B2 ScRu by r2SCAN -> density 7.45 g/cm³, energy above competing phases -34 meV/atom, cohesive energy 5.72 eV/atom, states at Fermi level 0.76 per eV per atom [experimental value: density = 7.4 g/cm³ (B2)]
Ca2RhH6 (Fm-3m, No. 225) by r2SCAN, at 300 K with vibrations -> volume at 300 K with vibrations by r2SCAN 10.69 Å³ per atom
Sc2(CN2)3 (R-3c) by r2SCAN -> static dielectric constant 11.2
Ni2PdO6 (P-31m, No. 162) by r2SCAN+rVV10 -> density 5.78 g/cm³, cohesive energy 4.24 eV/atom
LiMg2Pt (Fm-3m), wavelength: 800, thickness: 10 by PBEsol, for the best-conducting or the mean polarisation (remark: above a zero of ε1 at 3.39 eV that is too damped to count) -> energy of the lowest plasmon for the best-conducting or the mean polarisation 6.47 eV
RuGa2 (I4/mmm, No. 139) by phonons alone in PBEsol, at 300 K -> mean free path of electrons at 300 K 28.4 nm
BaPbI (P4/nmm, No. 129) by r2SCAN+rVV10 -> density 6.70 g/cm³, energy above competing phases 92 meV/atom, cohesive energy 3.54 eV/atom, states at Fermi level 0.47 per eV per atom
Li2Ra2MoO6 (R-3m, No. 166) by r2SCAN -> formation energy -2.52 eV/atom
Hf2SnP (P63/mmc, No. 194) by r2SCAN -> volume 20.5 Å³/atom
Hg2WTe2O8 (P-1, No. 2) by HSE06 -> volume 20.5 Å³/atom
CaNi2Si2 (I4/mmm, No. 139) by r2SCAN -> root-mean-square Fermi velocity 5.67 10⁵ m/s
BiSeBr (Pnma) by r2SCAN+rVV10 -> calculated Kane energy of the transition across the least direct gap 0.61 eV, calculated height of the onset of absorption above the band gap 0.40 eV
CsAgTa2O6 (R3m, No. 160) by r2SCAN -> static dielectric constant 51.7
K4Te3 (R-3m, No. 166) by r2SCAN -> electronic permittivity 4.24
PbBiO2I (lead bismuth oxyiodide) (I4mm, No. 107) by HSE06 -> magnetic moment 0.00 μB/atom
Ba2Cd3P (P-3m1, No. 164) by r2SCAN -> calculated band gap 0.00 eV
InGa3O6 (Cm) by r2SCAN+rVV10 -> static dielectric constant 10.8
Ba2GaO3F (I4mm) by r2SCAN+rVV10 -> magnetic moment 0.00 μB/atom
K2AuSb (Cmcm, No. 63) by r2SCAN+rVV10 with independent particles and r2SCAN+rVV10's gap, where absorption reaches 1 per μm (remark: by direct transitions alone, 0.42 eV above the indirect gap) -> photon energy at which absorption reaches 1 per μm 1.61 eV
SbIF2 (Cm, No. 8) by r2SCAN with independent particles and HSE06's gap -> spread of the onset of absorption between polarisations 0.25 eV
CaSnTe2 (Pm, No. 6) by HSE06 -> calculated least direct gap 0.56 eV
BaAg2O2 (P-3m1, No. 164) by HSE06 -> calculated least direct gap 1.81 eV
CaBeI4 (I41/a, No. 88) by r2SCAN+rVV10 -> formation energy -1.14 eV/atom
Pt2TeBr2 (I-4m2, No. 119) by r2SCAN+D4 -> formation energy -0.34 eV/atom